DD-PBE0 predicts that interstitial H in amorphous In-Sn-Zn oxide (In:Sn:Zn = 3:1:2) (145-atom sample no. 5) (remark: a learned potential made the glass; the activation energy is too high, to judge by measurements on In-Ga-Zn oxides) has a percolation threshold energy for long-range hopping above the most stable site, charge state +1 of 1.27 eV.
dielectric-dependent range-separated hybrid r2SCAN gives Sb substituting for Se in free-standing monolayer 1T-SnSe₂ a charge state with the lowest formation energy at midgap EF of 1 e, a maximum stable defect charge q_max of 1 e and a lower end of the range of stable charges of -1 e.
r2SCAN predicts that interstitial fluorine in CW (#187) (P_F₂ = 1 bar, solid solution only, compounds not considered) (remark: not checked against measurements) has a log₁₀ solubility of F (F/host atomic ratio) at 100 °C of -37.1, a log₁₀ solubility of F (F/host atomic ratio) at 400 °C of -22.9 and a log₁₀ solubility of F (F/host atomic ratio) at 800 °C of -16.3.
DD-PBE0 on HSE06 geometries predicts that an osmium-for-zirconium substitution in monoclinic O₂Zr (#14) (Q = +2, S = 1, ~C1) has a combined contribution of all oxygen atoms to the net spin magnetisation of 0.65 electrons, a combined contribution of all osmium atoms to the net spin magnetisation of 1.33 electrons and a combined contribution of all zirconium atoms to the net spin magnetisation of 0.02 electrons.
HSE06 predicts that the silicon-zinc pair (Si_{Ga}–Zn_{Ga}) in beta-Ga₂O₃ (charge +1, spin 1/2, on the Ga site with 4 O at a mean 1.84 Å and the Ga site with 4 O at a mean 1.84 Å, about C1 symmetry, nucleus: Ga with 4 O at 1.82 to 1.87 Å, 3.25 Å from the atom with the most spin) (remark: the isotropic part lacks core polarization) has a ⁶⁹Ga A-tensor eigenvalue of least magnitude of -24.4 MHz, an intermediate-magnitude principal value of the ⁶⁹Ga hyperfine tensor of -25.8 MHz and a ⁶⁹Ga A-tensor eigenvalue of largest magnitude of -26.2 MHz.
r2SCAN gives the fcc Cu Σ27(115)[1-10] symmetric tilt grain boundary with a solute Ni atom (solute swapped for a Cu atom 0.3 Å from the plane of the boundary, one per 1.00 nm² of boundary area) (remark: this method missed its lab check) an impurity segregation energy with respect to the substitutional position in bulk Cu (negative = attractive) of 0.03 eV.
PBEsol predicts that the band of the antisymmetric C-H stretch of CH3 bonded to Ir (2 modes per cell) at the reacting site before the step Me* + H* → CH4 (earlier: CH4 dissociates at a bond to H) on clean (111) surface of iridium (1.0 nm² surface cell) has a mean length of the bonds involved in the stretch of 1.101 Å.
optB88-vdW//rev-vdW-DF2 predicts that Al(CH3)3 adsorbed on Al-terminated θ-CuAl2(001) precovered with 1.1 iPr-amd per nm² (1.83 nm² cell, iPr-amd: N,N'-diisopropylacetamidinate) (remark: the same calculation in rev-vdW-DF2 missed its lab check on clean surfaces) has an adsorbate binding energy (negative = attractive) of -1.09 eV.
PBEsol on r2SCAN geometries predicts that dissolved Re in NbN (P-6m2) (rich limits set by the pure elements or spontaneous vacancies, ignoring other compounds) (remark: not checked against measurements) has an equilibrium activation energy for diffusion by the interstitial mechanism, relative to its most stable site (Nb-rich limit) of 11.26 eV and an equilibrium activation energy for diffusion by the interstitial mechanism, relative to its most stable site (N-rich limit) of 13.92 eV.
PBE0-D3(BJ)//ωB97X-D3(BJ) gives the reactant adduct in the vapor-phase ligand-exchange step ZrH₂Cl₂ + SiH₄ → ZrH₃Cl + SiH₃Cl (spin-zero state) (remark: not checked against measurements) an enthalpy relative to the separated reactants at 298 K of -46.1 kJ/mol.
r2SCAN+rVV10//rev-vdW-DF2 gives the reaction SiH3Cl* → SiH3* + Cl* on Si-terminated IrSi(011) (axes b < a < c) precovered with 4.4 PF3 per nm² (supercell area of 1.57 nm²) (remark: the same calculation in rev-vdW-DF2 missed its lab check on clean surfaces' barriers; only an estimate, as no saddle converged) a reaction barrier measured from the adsorbed reactant of 0.16 eV and a transition-state energy relative to the gas-phase reactant of -0.17 eV.
HSE06 (relaxed in HSE06) gives O interstitial in amorphous In-Zn-O (In:Zn = 1:2) (at a site where it rests at charge 0 as a peroxide ion, with O bonded to Zn at 1.97 Å, Zn at 2.08 Å, and O bonded to In at 2.13 Å, In at 2.23 Å, Zn at 2.42 Å) (remark: a learned potential made the glass; not checked against measurements, and a related check on crystals missed; one site in one model; includes a lasting rearrangement of the glass) a (2-/-) charge transition level below the CBM of 1.00 eV, a (2-/0) charge transition level above the VBM of 1.51 eV and a (2-/-) charge transition level above the VBM of 1.13 eV.
r2SCAN on HSE06 geometries gives the indium-fluorine pair (In_{Ga}–Fᵢ) in wurtzite GaN (#186) (charge 0, spin 1/2, about C1 symmetry, nucleus: N with 3 Ga at 1.90 to 1.99 Å and 1 F at 2.19 Å, with the most spin) (remark: this charge is never the stable one; in a test radical the isotropic part was over 25% off the all-electron value) an isotropic hyperfine parameter A_iso of ¹⁴N of 60.0 MHz and a ¹⁴N anisotropic hyperfine constant b (A∥ = a + 2b) of 39.8 MHz.
HSE06 (partly with r2SCAN force constants) + T-matrix and Boltzmann transport predicts that a platinum-for-gallium substitution in GaInO₄Zn (#160) (ordered structure, charge state -1, off-center Pt, free-carrier scattering neglected, defect concentration 1 × 10²⁰ cm⁻³) (remark: the same calculation in r2SCAN missed its lab check on dopants that give free carriers; the defect's scattering is probably a little low; the real, disordered material conducts heat much less well) has an average rate of phonon scattering by defects at 0.5 THz from bond-stiffness changes alone of 0.023 ns⁻¹, an average rate of phonon scattering by defects at 1 THz from bond-stiffness changes alone of 0.40 ns⁻¹, an average rate of phonon scattering by defects at 1.5 THz from bond-stiffness changes alone of 2.3 ns⁻¹, an average rate of phonon scattering by defects at 2 THz from bond-stiffness changes alone of 9.1 ns⁻¹, an average rate of phonon scattering by defects at 3 THz from bond-stiffness changes alone of 50 ns⁻¹ and an average rate of phonon scattering by defects at 4 THz from bond-stiffness changes alone of 50 ns⁻¹.
PBEsol gives a kink in the A-type step on the (111) surface of Pt (#225) (no reconstruction, (9 7 13) vicinal surface with 9.3 Å wide terraces and a kink-kink distance of 6.9 Å, average for 10-fold coordinated Pt atoms (neighbors within 3.32 Å)) an outward relaxation perpendicular to the vicinal surface relative to the bulk-terminated position of 0.18 Å, an average relative bond-length change Δd/d_bulk of 0.7 % and a centre of the occupied d band (εd − EF) of -2.85 eV.
rev-vdW-DF2 on r2SCAN+rVV10 geometries predicts that one Kr atom in vitreous GeSe₂ (in the limiting constriction of one cell, whose centre lies 2.32 Å from the nearest atom of the undistorted network, shortest contact 3.37 Å for Kr···Se) (remark: not checked against measurements; a learned potential made the glass) has an activation energy of permeability (peak of the lowest-barrier path across the glass, gas-phase reference) of 0.63 eV and a migration energy Em (deepest site to the peak of the lowest-barrier path across the glass) of 0.90 eV.